Computed values

Crystal, Case, Method, Remark, Result
"slab model of the orthorhombic Pca21 Hf₀.₅Zr₀.₅O₂ (100) surface (free-standing, 6 cation layers)", "polar c axis, layer-by-layer Hf/Zr ordering, 4 adsorbed H₂O per face per 26 Å² surface unit cell", r2SCAN+rVV10, not checked against measurements; some molecules are loosely bound and turn easily; sensitive to the arrangement of H; the k-mesh can miss a band edge, "electron affinity E_vac − EC (bulk EC, surface with positive bound polarization charge) 1.05 eV; E_vac − E_CBM(bulk) at the negative polar face 1.32 eV"
"m-HfO₂ (100) slab in vacuum (P21/c, 6 cation layers)", "2 × (O → NH) per face per cell, cell area 27 Å²", r2SCAN+rVV10, not checked against measurements; sensitive to the arrangement of H; the k-mesh can miss a band edge, "mean electron affinity χ of the two faces, referenced to the bulk conduction band minimum 1.61 eV"